r²SCAN+rVV10 predicts that the reaction H* + H* → H2(g) (recombinative desorption) at neighbouring atoms of two dimers in one row (Ge-H and Ge-H) on Si(001)-(2×1) with no spectator adsorbates around the reaction site (2.36 nm² cell) has a zero-point correction to the activation barrier of -0.09 eV.
r²SCAN+rVV10 gives the reaction SnH4(g) → SnH3* + H* (dissociative adsorption) at neighbouring atoms of two dimers in one row (bare Si and bare Si) on bare silicon (001) wafer surface, 2×1 reconstructed (2.36 nm² cell) a zero-point vibrational energy (ZPVE) correction to the barrier height, measured from the adsorbed state of -0.02 eV, a zero-point correction to ETS, with the separated reactants as the zero of energy of 0.02 eV and a ZPE(adsorbed state before reaction) − ZPE(separated reactants) of 0.03 eV.
r²SCAN+rVV10 predicts that the reaction O-MoCl4* + HCOOH → O-MoCl3(O2CH)* + HCl (co-reactant's ligand exchange; following O-H* + MoCl5 → O-MoCl4* + HCl; the grafted Mo is bonded to one O of the surface) on α-cristobalite SiO2(101) terminated by 4.9 non-geminal single silanol groups per nm² (1.63 nm² cell) has a zero-point vibrational energy (ZPVE) correction to the barrier height, measured from the adsorbed state of -0.14 eV, a zero-point correction to ETS, with the separated reactants as the zero of energy of -0.07 eV, a ZPE(adsorbed state before reaction) − ZPE(separated reactants) of 0.06 eV and a zero-point energy correction to the reaction energy from the separated reactants to the separated products of -0.10 eV.